| compound | symmetry | method | enthalpy of formation [eV atom⁻¹] |
|---|---|---|---|
| In2STe2 | #44 | DFT (r2SCAN) | -0.52 |